Simulation summary

[DFT-HSE06] Sn_W + H adatom pair in a suspended 2H-WSe2 monolayer (remark: the same atoms are lower as another defect; such sites, shapes and spins missed their lab check): shortest Sn–Se bond length, charge state 0 = 2.55 Å, QB(Sn) at q = 0 = 1.20 e, shortest H–Se bond length, charge state 0 = 1.48 Å, perpendicular height of the H atom above the sheet's outermost atomic plane for q = 0 = 1.19 Å, QB(H) at q = 0 = -0.08 e, spin magnetic moment per supercell, charge state -1 = 0.0 Bohr magnetons